Within transition-state theory on optB88-vdW//r2SCAN+rVV10, the reaction O-H* + MoCl5 → O-MoCl4* + HCl at a full inhibitor layer of methanethiol (bound by MeSH + OH* → CH3S* + H2O; 4.5 per nm²), less one molecule per cell, on amorphous Al2O3 film surface with an areal OH density of 7.2/nm² (1.11 nm² supercell, gas pressure 10 Pa) (remark: not checked against measurements; an unconfirmed saddle; one patch of a glass that a learned potential made; the slab has a lower form; with estimated vibrations) is found to have a log10(k/s⁻¹) from the adsorbed state at 400 °C of -2.5.
SiH3(NSi2H6) adsorbed on methylated amorphous SiO2 with 2.8 Si-CH3/nm² and 1.4 OH/nm² (model of SiOCH) (simulation cell cross-section 1.45 nm²) was studied in transition-state theory on r2SCAN+rVV10 (remark: not checked against measurements; one patch of a glass that a learned potential made; the slab may have a lower form), where its Arrhenius parameter Ea of molecular desorption at 250 °C equals 0.42 eV, its log10 of the pre-exponential factor for molecular desorption in s⁻¹ at 250 °C equals 16.7, its log10(k_des/s⁻¹) for molecular desorption at 150 °C equals 11.7 and its log10(k_des/s⁻¹) for molecular desorption at 250 °C equals 12.7.
Within optB88-vdW//rev-vdW-DF2, the CHCHCHCC adsorbate on the mixed molybdenum/nitrogen termination of beta-Mo2N(001) (remark: the same calculation in rev-vdW-DF2 missed its lab check) is found to have a formation energy w.r.t. CH4(g) + H2(g) of 4.55 eV.
The 1/2⟨110⟩ dislocation of 60° character in Au [Fm-3m] (b ∥ ⟨110⟩ with b = 1/2⟨110⟩, ξ ∥ ⟨110⟩, (111) glide plane, periodic array of dipoles with cores spaced 22 Å) was studied in RPBE on PBEsol geometries (remark: not checked against measurements), where its dislocation line energy (core + elastic) equals 0.226 eV/Å.
a silicon monovacancy near the interface of Si4O5N2 with the (001) face of silicon (1.8 Å deep on the Si side of interface 2, 4 Si bonds at the site) was studied in HSE06 (remark: one site in one model), where its integrated spin density in charge state +2 equals 0.00 μ_B and its shortest Si···Si separation across the vacancy, charge state +2 equals 3.64 angstrom.
Within PBEsol, oxygen diffusion in bulk body-centered cubic molybdenum (remark: the same calculation in r2SCAN missed its lab check; the saddle lies below the minimum in this method, so it's no true barrier) is found to have a migration barrier of the interstitial O of -0.07 eV.
Within r²SCAN, wurtzite AlN containing 4.17 at.% lanthanum relative to total cations (fully relaxed, single Al46La2N48 SQS, single domain) (remark: not checked against measurements) is found to have a piezoelectric tensor component e33 of 1.50 C m⁻², a piezoelectric tensor component e31 of -0.56 C m⁻², a piezoelectric tensor component e15 of -0.40 C m⁻² and a piezoelectric modulus e31,f of a laterally clamped film of -1.00 C m⁻².
the gas-phase reaction TaF4(NHtBu) → TaF4(NH2) + Me2C=CH2 was studied in r2SCAN-D4//PBE0-D3(BJ) (remark: not checked against measurements), where its HTS − H_reactants at 298 K, single step equals 209.3 kJ/mol.